Simulation summary

We ran r2SCAN meta-GGA on N at a vacancy trap site in Pt in Fm-3m (vacancies in thermal equilibrium, N2 partial pressure of 1 bar, neglecting compound formation) (remark: not checked against measurements; run without spin, though r2SCAN would give the crystal moments; a site further from the vacancy may bind it more) and found that its log₁₀ solubility of N (N/host atomic ratio) at 100 °C is -36.8, its log₁₀ solubility of N (N/host atomic ratio) at 400 °C is -21.9 and its log₁₀ solubility of N (N/host atomic ratio) at 800 °C is -14.9.

We ran RPBE on rescaled r²SCAN geometries on N at a vacancy trap site in Pd in Fm-3m (equilibrated vacancies, P_NH3 = P_H2 = 1 bar, provided no compound phase forms) (remark: not checked against measurements; run without spin, though r2SCAN would give the crystal moments) and found that its log₁₀ solubility of N (N/host atomic ratio) at 100 °C is -36.5, its log₁₀ solubility of N (N/host atomic ratio) at 400 °C is -19.3 and its log₁₀ solubility of N (N/host atomic ratio) at 800 °C is -11.1.

We ran RPBE on rescaled r²SCAN geometries on an interstitial N atom (N_i) in Al2Au in Fm-3m (P_N2 = 1 bar, solid solution only, compounds not considered) (remark: not checked against measurements) and found that its log₁₀ solubility of N (N/host atomic ratio) at 100 °C is -26.3, its log₁₀ solubility of N (N/host atomic ratio) at 400 °C is -16.1 and its log₁₀ solubility of N (N/host atomic ratio) at 800 °C is -11.3.

When N at a vacancy trap site in Fe in Im-3m (FM, with equilibrium vacancies, at 1 bar N2, compound formation neglected) is calculated with r²SCAN on rescaled RPBE geometries (remark: not checked against measurements; this functional tends to overestimate metals' moments), the log₁₀ solubility of N (N/host atomic ratio) at 100 °C is -22.3, the log₁₀ solubility of N (N/host atomic ratio) at 400 °C is -14.0 and the log₁₀ solubility of N (N/host atomic ratio) at 800 °C is -10.1.